Calculated properties

According to PBEsol+SOC, the TaRh (001) surface (space group P4/nmm) (6.0 Å film) (remark: doubtful) has a mean density of states in a window of roughly ±0.2 eV centred on EF of 1.392 states/eV per atom.

According to DFT-r2SCAN, Zr_Al⁰ in ScZrTiAl (space group P4/nmm) (32-atom cell, from the pure elements) has a defect formation energy of 1.72 eV.